Computed values

formula; space group; system; theory; remark; result
ordered InSe0.625S0.375; #156; -; PBE+D3(BJ); -; volume 28.3 Å³ per atom
GaRbO2; #227; pressure: 5 GPa; LDA; -; volume 17.0 Å³ per atom
ordered Si0.5Ge0.5; #156; -; Tersoff (force field); -; volume 21.3 Å³ per atom
SbOBr; -; atomically thin sheet; GGA-PBEsol; -; "lattice constant a 3.780 Å; mean distance to the nearest neighbour 2.529 Å; height between the outermost atoms 5.542 Å"
ordered Al0.125In0.125Ga0.75Sb0.75As0.25; #44; -2.4% [010] uniaxial strain, lateral dimensions fixed; GGA-PBE; -; calculated band gap 0.00 eV
Ni2PdCo2Fe5; #123; +1.5% [001] uniaxial strain; GGA-PBE; -; "lattice constant a 2.956 Å; lattice constant c 13.76 Å; density 8.578 g/cm³; mean distance to the nearest neighbour 2.479 Å; shortest distance from Ni to its first shell of neighbours 2.459 Å; longest distance from Ni to its first shell of neighbours 2.663 Å"
SnHgPb3S5; #107; -; LDA; -; volume 23.4 Å³ per atom
PbTiO2Se; P4/mmm; -; SevenNet-0 (machine-learned potential); -; "elastic constant C44 25.20 GPa; Poisson's ratio (Hill average) 0.309; longitudinal speed of sound in a polycrystal 5.008 km/s; transverse speed of sound in a polycrystal 2.635 km/s; elastic Debye temperature 345.4 K"
Al8Cu4Y; #139; -; LDA; -; density of states within about 0.4 eV of the Fermi level 0.279 states/eV per atom
TiO2; #227; -; GGA-PBEsol; doubtful; lowest optical phonon at the zone centre (negative if imaginary) 17.88 cm⁻¹
CuAu-I-type GaSb0.5As0.5; -; -; GGA-PBEsol; -; volume 25.5 Å³ per atom
ZnMg5O6; #10; -; PET-OMat-S (machine-learned potential); -; volume 9.7 Å³ per atom